Task: estimate the vdW-DF-cx result for hexagonal CaAgGe [P63/mmc] (remark: doubtful: it includes the strain energy of another functional's geometry).
Answer: formation energy -0.46 eV per atom

Q: What does GGA-PBEsol give for SrCa3S4 [P4/mmm] (-1.5% uniaxial strain along [110]) (remark: without LO-TO splitting)?
A: The highest zone-center phonon frequency is 283 cm⁻¹.

Q: What does MACE-MPA-0 (machine-learned potential) give for Ga3PSb2 [I-4m2]?
A: The volume is 26.5 Å³ per atom.

Task: estimate the r²SCAN+D3(BJ) result for orthorhombic ordered Zn0.5Cd0.5At2 [P2221].
Answer: volume 42.0 Å³ per atom

Task: estimate the PET-OMat-S (machine-learned potential) result for orthorhombic TiV2Co6Sn3 [Immm].
Answer: lowest optical phonon at the zone centre (negative if imaginary) 91.13 cm⁻¹

Q: What does HSE03 give for Sc4PSe3 [Pm-3m] (+2% biaxial strain in the (111) plane)?
A: The energy relative to the unstrained cell is 7.057 meV/atom and the mean in-plane stress, positive in tension is 2.844 GPa.

Task: estimate the r²SCAN+SOC result for La2NiZnB [P4/mmm].
Answer: density of states within about 0.4 eV of the Fermi level 0.754 states/eV per atom

Task: estimate the mTASK result for Na2TlInCl4 [P2/m].
Answer: calculated smallest direct gap 4.681 eV